Computed values

TiCoGe in P-62m / r2SCAN / net spin moment 0.0 μB/atom
Cs2LiTiSb2 in Ibam / r2SCAN+rVV10 / net spin moment 0.0 μB/atom
Sc5Co4Ag in P4/mmm / r2SCAN / net spin moment 0.0 μB/atom
CuPdP2O7 in C2/c / r2SCAN+U / net spin moment 0.1 μB/atom
NiPd14Zn in Amm2 / r2SCAN / net spin moment 0.3 μB/atom
Nb2Mn3Fe in C2 / r2SCAN / net spin moment 0.0 μB/atom
Ac2FeSbO7 in Imma / r2SCAN+U / net spin moment 0.0 μB/atom
ScZrCuZn in F-43m / r2SCAN / net spin moment 0.3 μB/atom